{"compound": "Ag₂Li₂TiS₄", "space_group": "I4̄2m, no. 121", "system": "+2% uniaxial strain along [001], other dimensions held", "method": "PBE0", "onset of strong absorption (10 per μm) [eV]": 4.029, "reflectance at 589 nm [%]": 15.83, "refractive index at 589 nm": 2.321, "extinction coefficient at 589 nm": 0.000, "refractive index at 193 nm": 1.379, "extinction coefficient at 193 nm": 1.192}
{"compound": "LiAlTiSe4", "space_group": "I-4", "method": "r2SCAN", "onset of strong absorption (10 per μm) [eV]": 2.263, "reflectance at 589 nm [%]": 28.18, "refractive index at 589 nm": 3.253, "extinction coefficient at 589 nm": 0.169, "refractive index at 193 nm": 2.184, "extinction coefficient at 193 nm": 1.082}